Calculated properties

(100) face of β-ZrF4, ligand transfer F* + AlCl(CH3)2 → Cl* + AlF(CH3)2, which hands Cl to a top Zr atom (originally bonded to 6 F), 1.54 nm² cell / r2SCAN+rVV10 (remark: not checked against measurements) / energy of the most strongly bound state found relative to the separated reactants -2.00 eV / ΔE from the most strongly bound state found to the isolated products 2.04 eV